Computed values

Compound  Symmetry  Case  Theory  Remark  Result
c-boron phosphide  -  O substitutional on P (O_P), with the pure elements as reservoirs  DFT-HSE06  not checked against measurements  formation energy with the Fermi level at midgap 1.59 eV; defect charge state q (EF at midgap) 0.00 e; defect formation energy of the +1 charge state for EF at the valence band edge 0.82 eV; defect formation energy of the 0 charge state for EF at the valence band edge 1.59 eV; defect formation energy of the -1 charge state for EF at the valence band edge 3.41 eV
reaction of adsorbed RuF5 with adsorbed SiH3 to form adsorbed RuF4 and SiH3F on CsCl-type RuSi(110) with mixed Ru/Si termination  -  -  rev-vdW-DF2  this method puts whole depositions too far uphill  energy change of the surface reaction, each species adsorbed on its own -1.38 eV
low-density non-crystalline InGaZnO4 (mass density 5.24 g/cm³)  -  Ga atom (neighbours O at 1.88, 1.94, 2.00 and 2.04 Å; H at 1.59 Å; nearest metal Zn at 3.06 Å; 1.59 Å from the defect) at an O vacancy holding one H (charge 0; as H on metal; the missing O was bonded to 2 Ga and 1 Zn; nearest metals Ga at 1.8 Å, Ga at 2.0 Å, Zn at 2.3 Å, In at 3.4 Å and In at 3.9 Å)  DFT-r2SCAN  a learned potential made the glass; it may ionize in a larger cell; this form is never the stable one in HSE06  atomic s spin population ρs in the PAW sphere 0.015 electrons; on-site p spin magnetisation within the PAW radius 0.019 electrons; d-orbital spin population in the atom's PAW sphere 0.003 electrons
electron-induced dipolar dissociation of gaseous CoCl2Br into Cl⁻ and CoClBr⁺  -  -  B2GP-PLYP-D3(BJ)//ωB97X-D3(BJ)  not checked against measurements  thermodynamic energy threshold E_thr at 0 K 8.92 eV
copper dialuminide  I4/mcm  F interstitial (F_i)  RPBE  not checked against measurements  relative formation energy of F (most stable site = 0) under extreme Cu-rich conditions, at which a native defect forms at no energy cost 0.00 eV; relative formation energy of F (most stable site = 0) under extreme Al-rich conditions, at which a native defect forms at no energy cost 0.00 eV; formation energy relative to the most stable F site, at the midpoint of the chemical potential range 0.00 eV
α-cristobalite SiO2(101) with 4.9 Q³ silanols per nm²  -  ordered monolayer of the aminosilane C8H21NSi (O-H* + R-SiMe2(NMe2) → O-SiMe2R* + HNMe2, R = butyl), 2.45 molecules per nm², 2 per cell  rev-vdW-DF2  this kind of calculation missed its lab check  adlayer thickness from the outermost atom of the uncoated surface to that of the adsorbates, disregarding hydrogen 4.7 Å
a-InGaZnO (In:Ga:Zn = 2:1:3)  -  In atom (bonded to 6 O; 2.80 Å from the defect) at interstitial H (charge -1; as a hydroxyl; nearest metals In at 2.5 Å, Zn at 2.7 Å, In at 2.8 Å, In at 2.8 Å and In at 3.1 Å)  HSE06 on r2SCAN geometries  such values missed their lab check, which had only other elements; a learned potential made the glass; it may ionize in a larger cell; metals trap two of the electrons, and in HSE06 such forms are almost never as stable as charge +1; includes a lasting rearrangement of the glass  ¹¹⁵In NQCC (C_Q) 228 MHz
amorphous HfO2 surface bearing 6.7 OH groups per nm²  -  Mo(C6H6)2 adsorbed, 1.19 nm² cell  r2SCAN+rVV10  one patch of a glass that a learned potential made  adsorption-induced change in cell dipole moment, positive with the positive end outward 0.08 e Å; ZPE correction to E_ads 0.03 eV; harmonic-limit adsorption entropy at 250 °C, 1 bar -163 J/(mol K)
aqueous cleavage of the Si-N bond of SiH3-NHSiH3 (a cluster model of hydrogen-rich nitride or polysilazane) by F⁻  -  3 further explicit waters, etchant at 1 mol/L, associative path  PBE0-D3(BJ)/SMD//B3LYP-D4  this method missed its lab check; rough, as its top isn't a saddle; ωB97M-V's Si-N barriers are far below those from measured etch rates  free energy of activation ΔG_act (25 °C, max. rise from reactants or any prior minimum) 76.1 kJ/mol; log10 of the per-bond transition state theory rate in s⁻¹ at 25 °C in 1 M etchant -0.5
SrPd5  P6/mmm  r2SCAN structure  PBEsol + Boltzmann transport with a constant relaxation time  the same calculation in r2SCAN missed its lab check on Hall coefficients for a constant mean free path; the mean Hall coefficient's sign depends on the scattering that is assumed  low-field ordinary Hall constant at 295 K for a field applied along the a direction (positive if hole-like) -0.626 ×10⁻¹⁰ m³/C; low-field ordinary Hall coefficient RH at 295 K for B ∥ c 0.573 ×10⁻¹⁰ m³/C; orientationally averaged weak-field ordinary Hall coefficient at 295 K -0.226 ×10⁻¹⁰ m³/C
the gas-phase dissociation YCl3(SMe2) → YCl3 + Me2S  -  -  B2GP-PLYP-D3(BJ)//ωB97X-D3(BJ)  not checked against measurements  bond dissociation energy D_0 1.40 eV
ZnEt2 adsorbed on bare W(110)  -  coverage 0.88 per nm², reacted: split into ZnC2H5 (on W) and C2H5 (on W), 1 Zn-C bond opened  vdW-DF2  the same calculation in r2SCAN+rVV10 missed its lab check; other products may be lower  adsorption energy with surface reaction, referenced to the gas-phase molecule (exothermic negative) -1.65 eV
H transfer from adsorbed CH3N to the Mo/Si-terminated tetragonal MoSi2(110) surface to give CH2N* and H*  -  -  harmonic transition-state theory on optB88-vdW//rev-vdW-DF2  the same calculation in rev-vdW-DF2 missed its lab check on barriers  log10(kf/s⁻¹) at 200 °C 4.6; log10(kf/s⁻¹) at 300 °C 6.0; log10(kf/s⁻¹) at 400 °C 6.9; 300 °C reverse rate constant per site at unit coverages, log10(k/s⁻¹) 8.5
H–Si(100)(2×1) with one Si–H bond per dimer atom  -  Cl atom (bonded to Si of the surface) of reacted SnCl4 (split into Cl3Sn (on Si) and Cl (on Si)), coverage 0.85 per nm²  r2SCAN ΔSCF on r2SCAN+rVV10 geometries  not checked against measurements; other products may be lower  Cl 2p3/2 core-electron binding energy shift (ΔCEBE) relative to Cl bound to Sn in an isolated SnCl4 molecule -2.46 eV; initial-state part of BE(Cl 2p3/2) − BE(2p3/2 of Sn-bonded Cl in SnCl4 gas) -0.85 eV; Cl 2p3/2 final-state shift (screening part only) vs. Sn-bonded Cl in SnCl4(g) -1.61 eV
a C dangling bond (backed by three Si) near the interface of SiO2 on the polar faces of 4H-SiC  -  0.8 Å into the 4H-SiC from interface 2, the C face, (000-1), of 4H-SiC against SiO2, total charge 0, reaction: C• + HF → C-F + H  HISS + transition-state theory with a kT/h prefactor  one path at one site in one model; not checked against measurements  log₁₀ of the forward reaction rate (s⁻¹) including zero-point energy at 125 °C -29.9; log₁₀ of the forward reaction rate (s⁻¹) including zero-point energy at 400 °C -12.2; zero-point-corrected log10 of the reverse reaction rate in s⁻¹ at 125 °C 0.0; zero-point-corrected log10 of the reverse reaction rate in s⁻¹ at 400 °C 5.5
gas-phase dissociative ionization e⁻ + InCl3(py) → InCl3 + pyridine⁺ + 2 e⁻  -  py: pyridine  B2GP-PLYP-D3(BJ)//ωB97X-D3(BJ)  not checked against measurements  thermodynamic energy threshold E_thr at 0 K 10.64 eV
titanium  P63/mmc  N atoms randomly occupying interstitial sites, 3.1 per 100 lattice sites, atoms at rest, averaged over directions  r2SCAN + Kubo-Greenwood on PBEsol geometries  not checked against measurements; the extrapolation to zero broadening is over 20% unsure  ρ_res 33.1 uOhm cm; ratio of residual resistivity ρ0 to defect content 11 μΩ cm per % of sites
gaseous MoCpH2⁻  -  quintet, anion of: (cyclopentadienyl)dihydridomolybdenum  r2SCAN-D4//ωB97X-D3(BJ)  -  spin-state splitting E_triplet − E_quintet (no ZPE) 0.26 eV
clean silicon (001) surface with a 2×1 reconstruction  -  reaction BH3(g) → BH2* + H* (dissociative adsorption; BH2 goes to the Ge atom and H to the Si atom) at neighbouring atoms of two dimers in one row (bare Si and bare Ge), 2.36 nm² cell  r2SCAN+rVV10  this method missed its lab check on barriers; a higher saddle may lie on the way; the saddle covers only a later part of the step  activation barrier relative to the adsorbed state 1.14 eV; ETS − E(separated reactants) -1.05 eV; reverse activation energy 0.38 eV
clean Mo(110)  -  ordered monolayer of the sulfonic acid C18H38O3S (R-SO3H → RSO3* + ½ H2, R = octadecyl), 4.77 molecules per nm², 1 per cell  rev-vdW-DF2  not checked against measurements  grafting energy per molecule from the vapour onto the ungrafted surface (favourable when negative) -3.97 eV; grafting energy per unit area from the vapour onto the ungrafted surface (negative = favourable) -18.9 eV/nm²; work function of the unfunctionalized surface 4.82 eV
reaction in which H2O2 in water oxidizes the germanium–silicon bond of the SiGe model cluster Ge(SiH3)(OH)2-SiH3  -  no further explicit waters, etchant at 1 mol/L, one-step oxidation  ωB97M-V/C-PCM//B3LYP-D4  this method missed its lab check  ΔG(separated reactants → reactant complex) at 25 °C 19.2 kJ/mol; ΔG(separated reactants → product complex) at 25 °C -449.2 kJ/mol
fluorinated wurtzite ZnO(0001), with 5.6 bridging F per nm², after replacing 2.8 O per nm² by 2 F each  -  1.08 nm² cell  RPBE//r2SCAN+rVV10  a rebuilt layer, which a real surface needn't reach; the polar slab has an unscreened field  vacuum potential energy step change from the unmodified surface, relative to the deep-slab potential 0.48 eV
excess Li atom dissolved in OSG (SiCOH) with 1 methyl : 3 Si  -  charge +1, Fermi level at mid-gap, mean over cells' lowest sites  PBEsol on r2SCAN geometries  not checked against measurements; the glass is a bond-switching model  solution energy with respect to elemental bulk Li -1.41 eV; incorporation energy relative to an isolated Li atom -3.09 eV
a vacancy of Mo in free-standing monolayer MoSi2N4  -  -  rev-vdW-DF2  not checked against measurements  neutral defect formation energy referenced to bcc Mo 8.17 eV